{"compound": "Al2Bi2As3Br3", "system": "2D form", "method": "HSE06@PBE", "calculated minimum direct band gap [eV]": 1.499}
{"compound": "SnSSe", "space_group": "P63mc, hexagonal", "system": "ε_biax = -0.8% in the (0001) plane", "method": "PBE+D3(BJ)", "remark": "doubtful", "orientationally averaged electronic relative permittivity εr,∞": 10.15}
{"compound": "PdPt4", "space_group": "R-3m, rhombohedral", "system": "(0001) biaxial strain, ε∥ = +1.6%, ε⊥ = 0", "method": "SCAN", "density of electronic states g(E) within roughly 0.2 eV on either side of the Fermi level [states/eV per atom]": 1.794}
{"compound": "Al2NiCo", "space_group": "P21, monoclinic", "method": "r2SCAN meta-GGA", "mean atomic volume [Å3/atom]": 11.9}
{"compound": "NaKI2", "space_group": "R-3m, rhombohedral", "system": "ε_biax = -3% in the (0001) plane", "method": "DFT (PBEsol)", "mean atomic volume [Å3/atom]": 36.4}
{"compound": "Ru4Ir", "space_group": "I4/mmm", "method": "DFT (PBE)", "calculated band gap [eV]": 0.00}
{"compound": "TaHf", "space_group": "Cmmm, orthorhombic", "method": "DFT (PBE)", "ΔHf [eV per atom]": 0.16}
{"compound": "Mo2VN3", "space_group": "P-6m2, hexagonal", "method": "SevenNet-0 (machine-learned potential)", "bulk modulus [GPa]": 304}
{"compound": "Al2AsSb", "space_group": "R3m, rhombohedral", "system": "ε_biax = +0.8% in the (10-10) plane", "method": "DFT (PBEsol)", "c [Å]": 20.74, "density ρ [g/cm³]": 3.954, "average nearest-neighbor distance ⟨dNN⟩ [Å]": 2.526, "smallest first-neighbour distance of antimony [Å]": 2.618, "first-shell Sb bond distance (max.) [Å]": 2.677, "strain component in the direction normal to (10-10) [%]": -0.544}
{"compound": "Al2GaIn4P7", "space_group": "R3m, rhombohedral", "system": "+1.5% axial strain in the [11-20] direction", "method": "SevenNet-0+D3(BJ) (machine-learned potential)", "elastic strain energy [meV per atom]": 1.218, "axial stress under uniaxial loading (tensile positive) [GPa]": 1.135}
{"compound": "Hf2ScKO6", "space_group": "Pmm2, orthorhombic", "method": "LAK", "remark": "doubtful", "hole effective mass mh* harmonically averaged over directions [mₑ]": 2.129}
{"compound": "Ga6P2NAs3", "space_group": "P31m, trigonal", "method": "revPBE", "remark": "doubtful: it includes the strain energy of another functional's geometry", "ΔHf [eV per atom]": -0.25}